Computed values

ZrFeGa (space group P-62m)
functional: r²SCAN
enthalpy of formation: -0.24 eV atom⁻¹

tetragonal Sc4Ir3Ag (space group P4/mmm, no. 123), neutral Ir-site vacancy (V_Ir) (8-fold site), 32-atom supercell, referenced to the pure elements
functional: OFR2
remark: doubtful: it includes the strain energy of another functional's geometry
formation enthalpy: 2.38 eV

LaZr2NbO8 (space group I-4)
functional: r²SCAN
unit-cell parameter a: 5.292 Å
c: 10.72 Å

tetragonal CsRbBr2F2 (100) surface (space group I4mm, no. 107), 4.2-Å-thick slab
functional: r2SCAN+D3(BJ)
electron affinity (EA): 2.36 eV